{"formula": "bare anatase TiO2(101)", "case": "ordered monolayer of the phosphonic acid C11H26NO3P (R-PO(OH)2 → RPO3H* + H*, R = 11-aminoundecyl, H* on a surface anion), 2.58 molecules per nm², 1 per cell", "xc": "rev-vdW-DF2", "remark": "not checked against measurements", "reaction energy per molecule (from the uncoated surface and the gas, negative if favourable) [eV]": -3.13, "reaction energy per area (from the uncoated surface and the gas, negative if favourable) [eV/nm²]": -8.1}
{"formula": "cleavage of SiH4* into SiH3* + H* on a NiSi2(111) slab terminated by Si and pre-covered by 7.8 CO per nm²", "case": "surface cell area 1.15 nm²", "xc": "RPBE//rev-vdW-DF2", "remark": "the layer has a lower arrangement that the search missed; counts from the reactant's rearranged layer; the top may be too high, as its layer is in a higher form than the reactant's; the layer is metastable; only an estimate, as no saddle converged", "energy of the transition state relative to the gas-phase reactant [eV]": 1.20}
{"formula": "hexagonal wurtzite Al0.67Sc0.33N with a cation-site Zn fraction of 4.17% and an anion-site O fraction of 4.17%", "case": "0 GPa, one Al30Sc16Zn2N46O2 quasirandom supercell, lowest of the unconstrained ferroelectric switching paths found, 48 formula units", "xc": "DFT (LDA)", "remark": "not checked against measurements", "switching barrier [meV per formula unit]": 63.4}
{"formula": "clean Si(100)-p(2×2) with buckled dimers", "case": "C atom (bonded to 3 H and C) of intact adsorbed EtNH2, θ = 0.85 nm⁻²", "xc": "r²SCAN ΔSCF on r²SCAN+rVV10 geometries", "remark": "not checked against measurements", "core-level C 1s binding-energy shift (relative to C bonded to 3 H and C in gaseous EtNH2) [eV]": 0.27, "initial-state part of the C 1s shift (relative to C bonded to 3 H and C in gaseous EtNH2) [eV]": 1.84, "final-state (screening) part of the C 1s shift (relative to C bonded to 3 H and C in gaseous EtNH2) [eV]": -1.57}
{"formula": "bare β-Si3N4(10-10)", "case": "surface N atom (bonded to 3 Si, and to Hf of the adsorbate; 0.2 Å above the adsorbate-free surface's top heavy atom) beside reacted Hf(NMe2)4 (split into C6H17HfN3 (on N and Si), H (on N) and C2H6N (on Si)), coverage 0.76 per nm²", "xc": "r²SCAN ΔSCF on r²SCAN+rVV10 geometries", "remark": "its lab check passed, but had no case like this; other products may be lower", "core-level N 1s binding energy (from the vacuum level of the adsorbate-free surface, calibrated to one measured line) [eV]": 404.54, "core-level N 1s binding-energy shift (relative to the substrate's own line) [eV]": 1.03, "initial-state part of the N 1s shift (relative to the substrate's own line) [eV]": 1.22, "final-state (screening) part of the N 1s shift (relative to the substrate's own line) [eV]": -0.19}
{"formula": "Ru(acac)2(CO)2* → Ru(CH3C(O)CHC(CH2)O)(acac)(CO)2* + H* step on Ru(0001) with 5.7 NH per 100 Å² preadsorbed", "case": "1.59 nm² cell, acac: acetylacetonate", "xc": "harmonic transition-state theory on r²SCAN+rVV10//rev-vdW-DF2", "remark": "the same calculation in rev-vdW-DF2 missed its lab check on clean surfaces' barriers; any barrier to entering the layer is left out; may be too fast, as any rise to the separated fragments isn't counted", "log10 of the reaction probability per collision from the gas (300 °C, if the layer doesn't block it)": 0.0}
{"formula": "reaction Ni(acac)2* → Ni(acac)* + acac* on Al/Ni-terminated NiAl(110) precovered with 3.0 C2H5 per nm²", "case": "1.64 nm² cell, acac: acetylacetonate", "xc": "harmonic transition-state theory on RPBE//rev-vdW-DF2", "remark": "the path may rise further; only an estimate, as no saddle converged; may be too fast, as any rise to the separated fragments isn't counted", "log10 of the reaction probability per collision from the gas (300 °C, if the layer doesn't block it)": -16.6}
{"formula": "Pd_4 cluster on the clean TaC(100) surface", "case": "most stable structure that is 3D or stands on the surface", "xc": "r²SCAN+rVV10", "shortest Pd-Pd distance within the cluster [Å]": 2.60, "shortest distance to a surface C atom [Å]": 1.99, "net Bader charge on the cluster [e]": -0.97, "net Hirshfeld spin moment on the cluster [μB]": 0.0, "adhesion energy against the free cluster frozen in this shape (positive if bound) [eV]": 9.10}